First-principles data

r²SCAN gives tetragonal double perovskite GaSr2SbO6 a high-frequency dielectric constant ε∞ (r2SCAN) of 3.99.

r²SCAN predicts that ScAgBa2O4 (P4/mmm) has a high-frequency dielectric constant ε∞ (r2SCAN) of 4.47.

r²SCAN predicts that CaV2O6 (calcium metavanadate) (C2/m) has a high-frequency dielectric constant ε∞ (r2SCAN) of 3.74.

r²SCAN predicts that SnAlCuSe4 (I-4) has a high-frequency dielectric constant ε∞ (r2SCAN) of 8.24.

r²SCAN predicts that SnZnSrSe4 (Ama2) has a high-frequency dielectric constant ε∞ (r2SCAN) of 6.13.

r²SCAN gives ZnBa2TeO6 (Fm-3m) a high-frequency dielectric constant ε∞ (r2SCAN) of 4.28.

r²SCAN gives orthorhombic magnesium silicon nitride a high-frequency dielectric constant ε∞ (r2SCAN) of 4.07.

r²SCAN gives TbRhO3 (Pnma) a high-frequency dielectric constant ε∞ (r2SCAN) of 8.45.

r²SCAN gives BaTe2O6 (Cmcm) a high-frequency dielectric constant ε∞ (r2SCAN) of 4.16.

r²SCAN gives AlGeO3 (P-31m) a high-frequency dielectric constant ε∞ (r2SCAN) of 3.30.

r²SCAN gives AlS (aluminium monosulfide) (R3m) a high-frequency dielectric constant ε∞ (r2SCAN) of 5.37.

r²SCAN gives P2Cl4 (P21/c) a high-frequency dielectric constant ε∞ (r2SCAN) of 3.71.

r²SCAN predicts that tetragonal KN3 (I4/mcm) has a high-frequency dielectric constant ε∞ (r2SCAN) of 2.48. When KN3 (I4/mcm) is measured, the electronic permittivity is 2.3.

r²SCAN gives SiBrCl2 (P21/c) a high-frequency dielectric constant ε∞ (r2SCAN) of 2.71.

r²SCAN gives Cu2CdSiSeS3 (Cm) a high-frequency dielectric constant ε∞ (r2SCAN) of 7.16.

r²SCAN gives hexagonal perovskite Ta4Ba5O15 a high-frequency dielectric constant ε∞ (r2SCAN) of 4.39.

r²SCAN predicts that ordered Mg0.8Cd0.2O (C2/m) has a high-frequency dielectric constant ε∞ (r2SCAN) of 3.43.

r²SCAN gives CdAg2SiTeSe3 (Cm) a high-frequency dielectric constant ε∞ (r2SCAN) of 7.74.

r²SCAN gives chalcopyrite BeGeP2 a high-frequency dielectric constant ε∞ (r2SCAN) of 9.57.

r²SCAN predicts that ZnCd2Se2S (Cmc21) has a high-frequency dielectric constant ε∞ (r2SCAN) of 6.06.

r²SCAN predicts that GeSi2Se6 (C2/c) has a high-frequency dielectric constant ε∞ (r2SCAN) of 6.45.

r²SCAN predicts that Y3In5O12 (Ia-3d) has a high-frequency dielectric constant ε∞ (r2SCAN) of 4.18.

r²SCAN gives SiBr2Cl2 (P21/c) a high-frequency dielectric constant ε∞ (r2SCAN) of 2.74.

r²SCAN predicts that BeCdGe2As4 (I-4) has a high-frequency dielectric constant ε∞ (r2SCAN) of 12.86.